1. Mo2ZrO8 (P-3m1), under an applied pressure of 1.5 GPa: r2SCAN0 calculated band gap 5.58 eV